crystal & space group & functional & B0 [GPa] \\
\hline
Ag3 Mg1 & I4/mmm, no. 139 & r2SCAN & 88 \\
B20 Si3 Ti13 & P-6m2, no. 187 & r2SCAN & 225 \\
Co6 Ni5 Te2 & P4mm, no. 99 & r2SCAN & 144 \\
Hf4 Os5 Si1 & P4/mmm, no. 123 & r2SCAN & 247 \\
Ba4 O1 Sb2 & I4mm, no. 107 & r2SCAN & 35 \\
Al2 As4 Hg1 Si1 & I-4, no. 82 & r2SCAN+rVV10 & 75 \\
Re1 Si10 W4 & I4/mmm, no. 139 & r2SCAN & 236 \\
In2VO4(AsO4) & Pmmn & r2SCAN & 85 \\